DFT results

Calculations on AgPd₂Cr in P4/mmm (at 4 GPa) with rVV10 yield a volume of 15.5 Å³ per atom.
Calculations on AlB₄N₅ in I4̄ with GFN1-xTB (tight binding) yield an electron band mass of 1.96 m_0.
With HSE06 hybrid DFT, we obtain for Zn₃AsCl₃ in Pm an electron band mass of 0.26 m_0.
Calculations on Sr2SnIrO6 in C2/m with DFT (PBEsol) yield a bulk elastic modulus of 165 GPa.
Calculations on Al₄CuRu in C2/m (+3% uniaxial strain along [100], other dimensions held) with r2SCAN meta-GGA (remark: doubtful) yield an energy relative to the unstrained structure of 9.701 meV atom⁻¹.
Calculations on Ag₂Co₃Nb₂ in R3m with DFT (PBEsol) yield a density of states N(E) averaged over approximately EF ± 0.2 eV of 1.131 states/eV per atom, a spin polarization near the Fermi level of -32.67 % and a largest on-site spin moment of 1.794 μB.
With HSE06+D3, we obtain for C₄H₆N₂S₂Sn in Pmmn (at 2 GPa) (remark: doubtful) a harmonic mean of the directional hole effective masses of 2.908 m_0.
With DFT (PBEsol), we obtain for TiNb₄C₅ in R3̄m a heat of formation of -0.71 eV atom⁻¹.